Simulation summary

| compound | space group | system | functional | remark | result |
|---|---|---|---|---|---|
| SnGeSi3 | C2/m | - | PBEsol | - | electronic DOS in a window of about ±0.4 eV centered on the Fermi energy 0.091 states/eV per atom |
| Ba3Tm2O5Cl2 | I4/mmm | neutral Ba vacancy (12-fold site), 24-atom cell, from the pure elements | OFR2 | doubtful: it includes the strain energy of another functional's geometry | formation enthalpy 7.03 eV |